DFT results

| crystal | symmetry | method | result |
|---|---|---|---|
| C1 N3 Ti4 | P2/c, monoclinic | DFT-r2SCAN | interband ε_2 at 3 eV 6.2; interband ε_2 at 5 eV 9.4 |
| Hf1 Mn1 Nb1 | Imma, orthorhombic | DFT-r2SCAN | electronic density of states at the Fermi level N(E_F) 0.60 per eV per atom |